Crystal	Symmetry	Theory	Result
hexagonal Sr2PdAuP2	P-6m2, hexagonal	DFT-r2SCAN	width of hyperbolic range 0.36 eV; mean interband ε2 from 800 to 2500 nm 9.5
tetragonal Mn4CoRu3	P4/mmm, tetragonal	DFT-r2SCAN	magnetisation 1.52 T; spin polarisation at Fermi level 69 %